First-principles data

- outward diffusion of N at the Si-terminated IrSi(011) surface, axes b < a < c, the most weakly bound atom of an adsorbed layer of 5.1 N atoms/nm² (4 per cell), with the others left on the surface, from its most stable site 2.15 to 4.3 Å deep to that up to 2.15 Å deep: BEEF-vdW on rescaled rev-vdW-DF2 geometries (remark: not checked against measurements; the layer reconstructs the surface, and other reconstructions may be lower; a whole plane shifted sideways, so it may depend on the slab's size) effective barrier for the overall process, ZPE not included 1.84 eV
- a shorted capacitor of polar (Pca21) Hf0.5Zr0.5O2 (001) between Ti-ended TiN(111) electrodes, 8 cation planes thick, ordered alloy, rock-salt TiN strained to fit the film, abrupt single-domain model, polarization counted from cubic fluorite, with Ta in place of all the outermost cations and 1/2 O added for each outermost cation at its top interface, polarized away from the top interface: r2SCAN+rVV10 (remark: not checked against measurements; the film became distorted at an interface; the reference film became distorted at an interface) ΔΦBn (top interface, vs. stoichiometric interface) 0.38 eV
- a shorted capacitor of tetragonal (P4mm) PbZr0.5Ti0.5O3 (001) between Al(001) electrodes, 16 cation planes thick, ending in (Zr,Ti)O2 below and PbO above, ordered alloy, fcc Al strained to fit the film, abrupt single-domain model, polarized toward the top interface: r2SCAN+rVV10 (remark: not checked against measurements; an electrode reconstructed) out-of-plane strain at the film center relative to bulk with the same in-plane lattice parameters 0.9 %
- Si dangling bond (backed by two O and one Si) with added NH2 near the interface of SiO2 on Si0.75Ge0.25(110) strained to Si, 1.4 Å into the a-SiO2 from interface 1: DFT-r2SCAN (remark: one site in one model; this method missed its lab check) relaxed N-H bond length, charge 0 1.011 Å, harmonic N-H stretch wavenumber, charge state 0 3565 cm-1, N-H stretching-mode wavenumber including anharmonicity, charge state 0 3419 cm-1, harmonic ω(N-D) at charge state 0 2605 cm-1, anharmonic N-D stretching frequency, charge state 0 2527 cm-1
- Ar segregant at the Σ3 (112)[1-10] STGB in bcc Mo, A = 0.73 nm² per solute: DFT-PBEsol (remark: only its sign in r2SCAN was checked against measurements) Rice-Wang change in work of separation per solute atom, solute at its most stable site on either fracture surface (negative if embrittling) -7.33 eV
- heavily S-doped In2O3 (Ia-3) with 2.08% substitution on the O sublattice (9.5×10²⁰ cm⁻³), neutral dopants in a periodic supercell, undoped r2SCAN lattice parameters, without SOC: TASK on r2SCAN geometries (remark: not checked against measurements) VBM shift upon doping, with host-core alignment 0.008 eV, valence-band-edge spectral weight after doping 97 %, S character at the top of the valence band 7.8 %, ΔE_CBM (doped minus undoped, host cores aligned) 0.076 eV, Bloch spectral weight of the CB edge 98 %, fraction of the conduction band edge state on sulfur 1.1 %
- the reaction N2O* → N2* + O* on Ir(111) precovered with 1.9 (MeCp) per nm², 1.61 nm² cell: r2SCAN+rVV10//rev-vdW-DF2 (remark: not checked against measurements) reaction energy E_rxn, non-interacting separate adsorbates -2.18 eV
- amorphous In-Ga-Zn oxide (In:Ga:Zn = 5:1:6), In atom (bonded to 5 O at 2.04 to 2.17 Å), defect-free, quenched sample 6: LAK on r2SCAN geometries (remark: such values missed their lab check, which had only other elements; a learned potential made the glass) ¹¹⁵In quadrupolar coupling constant C_Q 42 MHz
- INT2, acid hydrolysis of the Si–O bond of cluster Si(OH)F2–OSiH3 (models SiO2) with H3O⁺ in water, 2 further explicit waters, etchant at 1 mol/L, associative path; at this point: adduct: ωB97M-V/SMD//B3LYP-D4 WBI(Si–O_leaving) 0.44, net atomic charge of the silicon centre from intrinsic atomic orbitals 2.01 e, intrinsic atomic orbital (IAO) charge of the departing oxygen -0.86 e
- P42/nmc La:HfO2 (12.5% La on the cation sublattice, 3.12% compensating V_O on the O sublattice, dopants filling adjacent (010) cation planes in sequence, indexed in the polar-phase cell), relaxed lattice, Hf28La4O62 simulation cell: DFT-PBEsol (remark: not checked against measurements; the tetragonal cell is distorted, and is tetragonal only on average) mean optical dielectric constant 5.12
- c-boron nitride, oxygen–carbon complex (O_{N}–C_{N}), charge +1, spin 1/2, about C1 symmetry, nucleus: N with 4 B at 1.56 to 1.59 Å, 2.5 Å from the atom with the most spin: r2SCAN on HSE06 geometries (remark: in a test radical the isotropic part was over 25% off the all-electron value) isotropic hyperfine parameter A_iso of ¹⁴N 8.49 MHz, dipolar hyperfine coupling T of ¹⁴N (A∥ = A_iso + 2T) 4.01 MHz
- amorphous oxide of In and Ga in the atomic ratio 1:1, H atom (neighbours Ga at 1.57 Å (which has 3 O); nearest O at 2.61 and 2.74 Å) at an O vacancy holding one H (charge 0; as H on metal; the missing O was bonded to 3 In and 1 Ga; nearest metals Ga at 2.1 Å, In at 2.5 Å, In at 2.7 Å, In at 3.2 Å and In at 3.2 Å): HSE06 on r2SCAN geometries (remark: a learned potential made the glass; this form is never the stable one in HSE06) s-channel spin population in the atom's projector augmented-wave sphere 0.005 electrons